Simulation summary

We ran r2SCAN+rVV10 on tetragonal Cu2HgGeS4(001) on cubic SrTiO3(100) and found that its ideal work of separation is 0.87 J m-2, its minimum interfacial distance is 1.93 angstrom and its dipole potential step across the interface is -0.21 eV.

When a film of Ti5Si3 on AlGaSb2(110) is calculated with r2SCAN with HSE06 band edges (remark: this method failed a lab check: a barrier's change between two contacts on one III–V crystal; this method failed a lab check: a barrier's change between two nitrides or other such compounds on Si or Ge), the n-type Schottky barrier is 0.27 eV and the p-type Schottky barrier is 0.58 eV.

We ran DFT-HSE06 on cubic CdS(111)B with a cubic AlAs(111)A overlayer, fit 3 (remark: not checked against measurements) and found that its valence band offset (AlAs relative to CdS) is 0.73 eV and its conduction band offset (AlAs relative to CdS) is 0.60 eV.

When a film of TaIr3 on Ge(001) is calculated with DFT-r2SCAN, the areal energy density of the interface is 1.14 J m-2.

We ran dielectric-dependent PBE0 on a-Zr0.8Si0.2O2 on top of WS2 monolayer (remark: a learned potential made the glass; this method failed its lab check) and found that its computed E_g of the dielectric is 6.101 eV.

We ran a dielectric-dependent hybrid+SOC on PbZrO3/SrZrO3 on SrZrO3(001) and found that its valence band offset (PbZrO3 relative to SrZrO3) is 1.284 eV, its computed energy gap of PbZrO3 is 3.606 eV and its computed energy gap of SrZrO3 is 5.925 eV.

When a film of TiSi on Si(111), with segregated Se is calculated with r2SCAN with HSE06 band edges (remark: this method failed its lab check), the n-type Schottky barrier is 0.31 eV and the p-type Schottky barrier is 0.81 eV.

We ran r2SCAN+rVV10 with HSE06 band edges on a body-centered cubic Mo(100)/orthorhombic AlInN2(010) [wurtzite (10-10)] Schottky contact (remark: this method failed a lab check: a barrier's change between two metals on one substrate) and found that its n-type Schottky barrier is 0.63 eV and its p-type Schottky barrier is 1.89 eV.

We ran r2SCAN+rVV10 with HSE06 band edges on a cubic YSe(100)/tetragonal BaWO4(001) Schottky contact (remark: this method failed a lab check: a barrier's change between two metals on one substrate) and found that its n-type Schottky barrier is 0.58 eV and its p-type Schottky barrier is 5.64 eV.

We ran HSE06+SOC on the MgxZn1−xO (x = 0.3125)/ZnO interface, (10−10) orientation, at the in-plane lattice constant of ZnO and found that its conduction band offset (ZnO relative to Mg0.3125Zn0.6875O) is -0.402 eV, its computed energy gap of Mg0.3125Zn0.6875O is 3.125 eV and its computed energy gap of ZnO is 2.471 eV.

When GaAs/Zn0.25Mg0.75S on GaAs(110) is calculated with HSE06+SOC, the valence band offset (GaAs relative to Zn0.25Mg0.75S) is 2.375 eV, the computed energy gap of GaAs is 1.304 eV and the computed energy gap of Zn0.25Mg0.75S is 3.978 eV.

When monoclinic HgCdO2(11-1) on trigonal La2O3(0001) is calculated with r2SCAN+rVV10, the ideal work of separation is 0.88 J m-2, the minimum interfacial distance is 2.27 angstrom and the dipole potential step across the interface is -0.12 eV.